Simulation summary

Formula & Case & Method & Remark & Shortest Ru–Ru bond [angstrom] & Ru-Ru bond length (max) [angstrom] & Shortest Ru–C bond length to the adsorbate [angstrom] & d_max(Ru–C_ads) [angstrom] \\
\hline
bare Ru(0001) & surface Ru atom (bonded to 9 Ru, and to 2 C of the adsorbate; 0.1 Å below the adsorbate-free surface's top heavy atom; one of 3 alike) beside the adsorbed product of the step C5H5* → C5H4* + H* (earlier: Cp is adsorbed alone), coverage 0.99 per nm² & r2SCAN+rVV10 & the product may have lower forms & 2.54 & 2.74 & 2.10 & 2.37 \\